reaction Ni(iPr-dad)2* → Ni(iPr-dad)* + iPr-dad* on Al/Ni-terminated NiAl(110) precovered with 4.9 C2H5 per nm², 1.64 nm² cell, iPr-dad: 1,4-diisopropyl-1,4-diazabutadiene by RPBE//rev-vdW-DF2 (remark: a lower path may have been missed) => energy of the activated complex relative to the reactant in the gas phase 3.15 eV
the reaction HCOOH* → HCO* + OH* on Ru(0001) precovered with 2.9 PF3 per nm², 1.02 nm² cell by optB88-vdW//rev-vdW-DF2 (remark: the same calculation in rev-vdW-DF2 missed its lab check on clean surfaces' barriers; any barrier to entering the layer is left out) => energy of the activated complex relative to the reactant in the gas phase -0.61 eV